1. ordered Cs0.5Rb0.5AlF4 in R-3: HSE06 computed E_g 8.96 eV